individual Co atom on an uncovered TiN(100) substrate by r²SCAN+rVV10 (remark: functionals disagree on its spin) => distance to the nearest N atom (at its lowest site) 1.89 Å, height above the clean surface's outermost atom (at its lowest site) 1.75 Å, Bader charge (at its lowest site) -0.22 e, magnitude of its Hirshfeld spin moment (at its lowest site) 2.41 μB
the transition state of the gas-phase ligand exchange RhCp(CO)2 + Al(CH3)3 → Rh(CH3)(CO)2 + Al(CH3)2Cp, singlet path by ωB97X-D3(BJ) => magnitude of the imaginary frequency 48 cm-1, Rh-Al distance (additional bond between the two reactants) 2.37 Å, Rh-Al Mayer bond order (additional bond between the two reactants) 0.49, total Hirshfeld charge on the first reactant's atoms 0.06 e